Calculated properties

Crystal, Method, Remark, Result
tetragonal InGaAs₂(001) [zincblende (100)] deposited on tetragonal Ga₂AsP(100) [zincblende (110)], r²SCAN+rVV10 with HSE06 band edges, -, valence band lineup (InGaAs₂ measured from Ga₂AsP) -0.04 eV; conduction band lineup (InGaAs₂ measured from Ga₂AsP) -1.24 eV
hexagonal Hf(0001)/tetragonal ZnSnP₂(101) interface, r²SCAN+rVV10 with HSE06 band edges, this method failed a lab check: a barrier's change between two metals on one substrate, electron injection barrier 1.00 eV; hole injection barrier 0.71 eV
Ba on Ge(110), r2SCAN, -, interface energy -1.33 J/m²
Pm-3m BaMoO3(100) on R-3m Ba3Nb2O8(01-12), r²SCAN+rVV10, this method failed a lab check: work of separation, interface separation energy 1.26 J/m²
"cubic CuBr(110) deposited on tetragonal AlGaAs₂(112) [zincblende (110)], fit 2", HSE06, not checked against measurements, valence band lineup (CuBr measured from AlGaAs₂) -0.39 eV; conduction band lineup (CuBr measured from AlGaAs₂) 0.03 eV
Ti₂AlC/6H-SiC(0001̄), r²SCAN with HSE06 band edges, this method failed its lab check, electron injection barrier 0.40 eV; hole injection barrier 2.50 eV
TiAl₂/Ge(110), r²SCAN with HSE06 band edges, this method failed its lab check, electron injection barrier 0.39 eV; hole injection barrier 0.26 eV
VNi₂Ga/6H-SiC(0001̄), r2SCAN, -, interface energy 1.53 J/m²